Calculations on HfFeNiO5 (P2_1/c, #14) with r²SCAN+U yield a mean atomic volume of 10.3 A^3/atom.